DFT results

## bare W(110), reaction ethanedithiol → C2H5S2* + H* (ethanedithiol = 1,2-ethanedithiol), 1.13 nm² cell, gas at 10 Pa
transition-state theory on optB88-vdW//r2SCAN+rVV10 results
remark: r2SCAN+rVV10 missed its lab check on sticking probabilities; an upper limit; no saddle was found
log10 of the net turnover frequency in s⁻¹ at 150 °C, neglecting competing reactions: 4.4
log10 of the net turnover frequency in s⁻¹ at 250 °C, neglecting competing reactions: 4.4
log10 of the net turnover frequency in s⁻¹ at 350 °C, neglecting competing reactions: 4.3
log10 of the net turnover frequency in s⁻¹ at 450 °C, neglecting competing reactions: 4.3

## amorphous TiO2 with 4.1 OH/nm², reaction Mo(cht)(CO)3 → Mo(cht)(CO)2* + CO (Mo(cht)(CO)3 = tricarbonyl(cycloheptatriene)molybdenum), lateral cell area 1.46 nm², under 10 Pa of gas
transition-state theory on optB88-vdW//r2SCAN+rVV10 results
remark: r2SCAN+rVV10 missed its lab check on sticking probabilities; one patch of a glass that a learned potential made; with estimated vibrations
log10 of the net turnover frequency in s⁻¹ at 150 °C, neglecting competing reactions: -8.1
log10 of the net turnover frequency in s⁻¹ at 250 °C, neglecting competing reactions: -6.9
log10 of the net turnover frequency in s⁻¹ at 350 °C, neglecting competing reactions: -6.1
log10 of the net turnover frequency in s⁻¹ at 450 °C, neglecting competing reactions: -5.4

## clean TiN(100) surface, reaction [C6H6N]* + Ru(EtCp)2 → EtCp* + [C6H6N]Ru(EtCp) (Ru(EtCp)2 = bis(ethylcyclopentadienyl)ruthenium) at a full inhibitor layer of aniline (bound by aniline → C6H6N* + ½ H2; 4.5 per nm²), lateral cell area 1.78 nm², under 10 Pa of gas
transition-state theory on r2SCAN+rVV10 results
remark: not checked against measurements; from a constrained structure, not a true saddle; the final products' energy is unknown; with estimated vibrations
log10 of the net turnover frequency in s⁻¹ at 150 °C, neglecting competing reactions: -74.8
log10 of the net turnover frequency in s⁻¹ at 250 °C, neglecting competing reactions: -60.7
log10 of the net turnover frequency in s⁻¹ at 350 °C, neglecting competing reactions: -51.1

## amorphous Si3N4 with 4.3×10¹⁴ cm⁻² NH2 and 4.3×10¹⁴ cm⁻² NH, reaction N-H* + Ru(EtCp)2 → N-Ru(EtCp)* + EtCpH (Ru(EtCp)2 = bis(ethylcyclopentadienyl)ruthenium) at a full inhibitor layer of trichloro(propyl)silane (bound by Si(nPr)Cl3 + H* → SiC3H7Cl2* + HCl; 2.6 per nm²), less one molecule per cell,, lateral cell area 1.16 nm², under 10 Pa of gas
transition-state theory on r2SCAN+rVV10 results
remark: not checked against measurements; its edge-sharing tetrahedra may be unusually reactive; one patch of a glass that a learned potential made; the slab has a lower form; with estimated vibrations
log10 of the net turnover frequency in s⁻¹ at 150 °C, neglecting competing reactions: -36.0
log10 of the net turnover frequency in s⁻¹ at 250 °C, neglecting competing reactions: -29.4
log10 of the net turnover frequency in s⁻¹ at 350 °C, neglecting competing reactions: -24.9

## bare Ru(0001) slab, reaction CHO2* → CHO* + O* at a full inhibitor layer of HCOOH (bound by HCOOH → CHO2* + ½ H2; 7.6 per nm²), slab cell with a surface area of 1.57 nm²
transition-state theory on r2SCAN+rVV10 results
remark: this method missed its lab check on layers' densities and losses; a higher saddle may lie on the way; the product can fall back, so it assumes a further step that takes 1 s; the products may lie far above their lowest places; with estimated vibrations
log10 of the net turnover frequency in s⁻¹ at 150 °C, neglecting competing reactions: -23.9
log10 of the net turnover frequency in s⁻¹ at 250 °C, neglecting competing reactions: -19.4
log10 of the net turnover frequency in s⁻¹ at 350 °C, neglecting competing reactions: -16.3
log10 of the net turnover frequency in s⁻¹ at 450 °C, neglecting competing reactions: -14.1

## amorphous Ta2O5 with 4.7 OH/nm², reaction O-H* + Ru(EtCp)2 → O-Ru(EtCp)* + EtCpH (Ru(EtCp)2 = bis(ethylcyclopentadienyl)ruthenium) at a full inhibitor layer of acetylacetone (enol) (bound by Hacac + OH* → C5H7O2* + H2O; 3.1 per nm²), lateral cell area 1.27 nm², under 10 Pa of gas
transition-state theory on HSE06-D3(BJ)//r2SCAN+rVV10 results
remark: not checked against measurements; crowded by its periodic images; no saddle was found; one patch of a glass that a learned potential made; the products lie above the transition state; the slab has a lower form; with estimated vibrations
log10 of the net turnover frequency in s⁻¹ at 150 °C, neglecting competing reactions: -17.9
log10 of the net turnover frequency in s⁻¹ at 250 °C, neglecting competing reactions: -14.8
log10 of the net turnover frequency in s⁻¹ at 350 °C, neglecting competing reactions: -12.7

## OH-terminated amorphous HfO2 (6.7 groups/nm²) bearing Ru(dmbd)(CO)2* formed from Ru(dmbd)(CO)3 by CO elimination, reaction Ru(dmbd)(CO)2* + H2 → RuH(CO)2(dmbd·H)* (and then RuC8H12O2 leaves to the gas), lateral cell area 1.19 nm², under 10 Pa of gas
transition-state theory on optB88-vdW//r2SCAN+rVV10 results
remark: not checked against measurements; an upper limit; one patch of a glass that a learned potential made; the precursor's own reaction is doubtful; the saddle may be that of another motion
log10 of the net turnover frequency in s⁻¹ at 150 °C, neglecting competing reactions: -3.0
log10 of the net turnover frequency in s⁻¹ at 250 °C, neglecting competing reactions: -1.4
log10 of the net turnover frequency in s⁻¹ at 350 °C, neglecting competing reactions: -0.2
log10 of the net turnover frequency in s⁻¹ at 450 °C, neglecting competing reactions: 0.6

## amorphous SiO2 with 4.1 OH per nm², carrying the product of O-H* + Mo(cht)(CO)3 → O-Mo(CO)3(cht·H)*, reaction Mo(CO)3(cht·H)* + H2 → MoH(CO)3* + cht·H2, lateral cell area 1.45 nm², under 10 Pa of gas
transition-state theory on ωB97M-V//r2SCAN+rVV10 results
remark: not checked against measurements; one patch of a glass that a learned potential made; the slab has a lower form
log10 of the net turnover frequency in s⁻¹ at 150 °C, neglecting competing reactions: -13.0
log10 of the net turnover frequency in s⁻¹ at 250 °C, neglecting competing reactions: -10.1
log10 of the net turnover frequency in s⁻¹ at 350 °C, neglecting competing reactions: -8.1
log10 of the net turnover frequency in s⁻¹ at 450 °C, neglecting competing reactions: -6.7

## hydroxylated monoclinic ZrO2(-111), with 4.5 bridging OH per nm², reaction O-[C4H12NSi]* + Hf(NMe2)4 → O-Hf(NMe2)3* + [C4H12NSi]NMe2* (Hf(NMe2)4 = tetrakis(dimethylamido)hafnium) at a full inhibitor layer of bis(dimethylamino)dimethylsilane (bound by SiMe2(NMe2)2 + H* → SiC4H12N* + C2H7N; 2.3 per nm²), less one molecule per cell,, 1.33 nm² cell, gas at 10 Pa
transition-state theory on optB88-vdW//r2SCAN+rVV10 results
remark: not checked against measurements; an unconfirmed saddle; the product can fall back, so it assumes a further step that takes 1 s; with estimated vibrations
log10 of the net turnover frequency in s⁻¹ at 150 °C, neglecting competing reactions: -30.8
log10 of the net turnover frequency in s⁻¹ at 250 °C, neglecting competing reactions: -25.5
log10 of the net turnover frequency in s⁻¹ at 350 °C, neglecting competing reactions: -23.6

## a-Si2N2O (NH2: 1.7 nm⁻², OH: 3.4 nm⁻², NH: 3.4 nm⁻²), reaction N-H* + SiH4 → N-SiH3* + H2, lateral cell area 1.18 nm², under 10 Pa of gas
transition-state theory on optB88-vdW//r2SCAN+rVV10 results
remark: r2SCAN+rVV10 missed its lab check on sticking probabilities; its edge-sharing tetrahedra may be unusually reactive; one patch of a glass that a learned potential made; the slab has a lower form; with estimated vibrations
log10 of the net turnover frequency in s⁻¹ at 150 °C, neglecting competing reactions: -13.1
log10 of the net turnover frequency in s⁻¹ at 250 °C, neglecting competing reactions: -10.5
log10 of the net turnover frequency in s⁻¹ at 350 °C, neglecting competing reactions: -8.6
log10 of the net turnover frequency in s⁻¹ at 450 °C, neglecting competing reactions: -7.3

## bare C54-TiSi2(001), reaction Hf(OiPr)4 → C12H27HfO4* + H* (by C-H scission; Hf(OiPr)4 = tetraisopropoxohafnium), 1.57 nm² cell, gas at 10 Pa
transition-state theory on rev-vdW-DF2//r2SCAN+rVV10 results
remark: this method missed its lab check on sticking probabilities; assumes that the H is carried off; includes a rearrangement of the surface; the slab has a lower form; with estimated vibrations
log10 of the net turnover frequency in s⁻¹ at 150 °C, neglecting competing reactions: 1.3
log10 of the net turnover frequency in s⁻¹ at 250 °C, neglecting competing reactions: 3.3
log10 of the net turnover frequency in s⁻¹ at 350 °C, neglecting competing reactions: 3.9
log10 of the net turnover frequency in s⁻¹ at 450 °C, neglecting competing reactions: 4.0

## Cu2O(100) with 5.6 bridging OH per nm² (a model of copper's native oxide), carrying the product of O-H* + MoCl5 → O-MoCl4* + HCl, reaction MoCl4* + H2 → MoHCl3* + HCl, lateral cell area 1.43 nm², under 10 Pa of gas
transition-state theory on rev-vdW-DF2//r2SCAN+rVV10 results
remark: not checked against measurements; a lower path may exist
log10 of the net turnover frequency in s⁻¹ at 150 °C, neglecting competing reactions: -11.3
log10 of the net turnover frequency in s⁻¹ at 250 °C, neglecting competing reactions: -8.6
log10 of the net turnover frequency in s⁻¹ at 350 °C, neglecting competing reactions: -6.9
log10 of the net turnover frequency in s⁻¹ at 450 °C, neglecting competing reactions: -5.6

## bare Co(0001) slab, reaction [C2H5O]* + Ru(EtCp)2 → EtCp* + [C2H5O]Ru(EtCp) (Ru(EtCp)2 = bis(ethylcyclopentadienyl)ruthenium) at a full inhibitor layer of ethanol (bound by EtOH → C2H5O* + ½ H2; 5.4 per nm²), less one molecule per cell,, lateral cell area 1.47 nm², under 10 Pa of gas
transition-state theory on rev-vdW-DF2//r2SCAN+rVV10 results
remark: not checked against measurements; a lower path may exist; from a constrained structure, not a true saddle; the final products' energy is unknown; the reference layer relaxed to a lower form; with estimated vibrations
log10 of the net turnover frequency in s⁻¹ at 150 °C, neglecting competing reactions: -42.1
log10 of the net turnover frequency in s⁻¹ at 250 °C, neglecting competing reactions: -34.3
log10 of the net turnover frequency in s⁻¹ at 350 °C, neglecting competing reactions: -29.0

## bare Cu(111) slab, reaction [C4H9S]* + Hf(NMe2)4 → NMe2* + [C4H9S]Hf(NMe2)3* (Hf(NMe2)4 = tetrakis(dimethylamido)hafnium) at a full inhibitor layer of diethyl sulfide (bound by Et2S → C4H9S* + ½ H2; 2.7 per nm²), less one molecule per cell,, lateral cell area 1.48 nm², under 10 Pa of gas
transition-state theory on rev-vdW-DF2//r2SCAN+rVV10 results
remark: not checked against measurements; the product can fall back, so it assumes a further step that takes 1 s; with estimated vibrations
log10 of the net turnover frequency in s⁻¹ at 150 °C, neglecting competing reactions: -25.3
log10 of the net turnover frequency in s⁻¹ at 250 °C, neglecting competing reactions: -24.0
log10 of the net turnover frequency in s⁻¹ at 350 °C, neglecting competing reactions: -23.1

## Si(100)-(2×1) with H-Si-Si-H surface dimers (one H per dimer atom), reaction Si-H* + Ru(PhEt)(Et-chd) → Si-Ru(Et-chd)(PhEt·H)* (Ru(PhEt)(Et-chd) = (1-ethyl-1,4-cyclohexadiene)(ethylbenzene)ruthenium), lateral cell area 1.18 nm², under 10 Pa of gas
transition-state theory on r2SCAN+rVV10 results
remark: this method missed its lab check on sticking probabilities; a higher saddle may lie on the way; a lower path may exist; crowded by its periodic images; the path runs on past a lower product; the product can fall back, so it assumes a further step that takes 1 s; with estimated vibrations
log10 of the net turnover frequency in s⁻¹ at 150 °C, neglecting competing reactions: -19.9
log10 of the net turnover frequency in s⁻¹ at 250 °C, neglecting competing reactions: -19.4
log10 of the net turnover frequency in s⁻¹ at 350 °C, neglecting competing reactions: -19.0
log10 of the net turnover frequency in s⁻¹ at 450 °C, neglecting competing reactions: -18.7

## bare Mo(110) slab, reaction MoCl5 → MoCl4* + Cl* at a full inhibitor layer of pyridine (bound by pyridine → C5H4N* + ½ H2; 4.6 per nm²), lateral cell area 1.54 nm², under 10 Pa of gas
transition-state theory on optB88-vdW//r2SCAN+rVV10 results
remark: not checked against measurements; each molecule is taken to wait as the bound ion; other bonds change too; the adsorbed precursor is ionized, so this holds only at about one per cell; the product can fall back, so it assumes a further step that takes 1 s; with estimated vibrations
log10 of the net turnover frequency in s⁻¹ at 250 °C, neglecting competing reactions: -7.1
log10 of the net turnover frequency in s⁻¹ at 400 °C, neglecting competing reactions: -5.8
log10 of the net turnover frequency in s⁻¹ at 550 °C, neglecting competing reactions: -5.2

## Co native oxide surface model: wurtzite CoO(0001), 5.7 OH/nm², all bridging, reaction C5H7O2* + H2 → Hacac + H* at a full inhibitor layer of acetylacetone (enol) (bound by Hacac + OH* → C5H7O2* + H2O; 2.8 per nm²), lateral cell area 1.40 nm², under 10 Pa of gas
transition-state theory on optB88-vdW//r2SCAN+rVV10 results
remark: r2SCAN+rVV10 missed its lab check on layers' densities and losses; a higher saddle may lie on the way; this method nearly closes the oxide's gap
log10 of the net turnover frequency in s⁻¹ at 150 °C, neglecting competing reactions: -13.1
log10 of the net turnover frequency in s⁻¹ at 250 °C, neglecting competing reactions: -9.1
log10 of the net turnover frequency in s⁻¹ at 350 °C, neglecting competing reactions: -6.6
log10 of the net turnover frequency in s⁻¹ at 450 °C, neglecting competing reactions: -5.1

## amorphous Al2O3 with 7.2 F per nm², reaction [C6H7N]* + MoO2Cl2 → [C6H7N]·MoO2Cl2 at a full inhibitor layer of aniline (bound by aniline → aniline*; 0.9 per nm²), 1.11 nm² cell, gas at 10 Pa
transition-state theory on HSE06-D3(BJ)//r2SCAN+rVV10 results
remark: not checked against measurements; one patch of a glass that a learned potential made; the slab has a lower form; with estimated vibrations
log10 of the net turnover frequency in s⁻¹ at 250 °C, neglecting competing reactions: -9.6
log10 of the net turnover frequency in s⁻¹ at 400 °C, neglecting competing reactions: -6.3
log10 of the net turnover frequency in s⁻¹ at 550 °C, neglecting competing reactions: -4.3

## AlN(0001) with 3/4 ML NH2 and 1/4 ML NH3 on the top-layer Al atoms, reaction AcOH → C2H3O2* + H* (AcOH = acetic acid), lateral cell area 1.00 nm², under 10 Pa of gas
transition-state theory on ωB97M-V//r2SCAN+rVV10 results
remark: r2SCAN+rVV10 missed its lab check on sticking probabilities; the polar slab has an unscreened field; the product can fall back, so it assumes a further step that takes 1 s
log10 of the net turnover frequency in s⁻¹ at 150 °C, neglecting competing reactions: -4.9
log10 of the net turnover frequency in s⁻¹ at 250 °C, neglecting competing reactions: -6.4
log10 of the net turnover frequency in s⁻¹ at 350 °C, neglecting competing reactions: -7.5
log10 of the net turnover frequency in s⁻¹ at 450 °C, neglecting competing reactions: -8.2

## fully H-covered 4H-SiC(0001) with one adatom on each top Si site, reaction Si-H* + RuCp2 → Si-Ru(C5H5)* + CpH (RuCp2 = bis(cyclopentadienyl)ruthenium), lateral cell area 0.98 nm², under 10 Pa of gas
transition-state theory on r2SCAN+rVV10 results
remark: this method missed its lab check on sticking probabilities; a higher saddle may lie on the way; on the hexagonally stacked one of this polytype's two terraces
log10 of the net turnover frequency in s⁻¹ at 150 °C, neglecting competing reactions: -31.8
log10 of the net turnover frequency in s⁻¹ at 250 °C, neglecting competing reactions: -25.6
log10 of the net turnover frequency in s⁻¹ at 350 °C, neglecting competing reactions: -21.3
log10 of the net turnover frequency in s⁻¹ at 450 °C, neglecting competing reactions: -18.2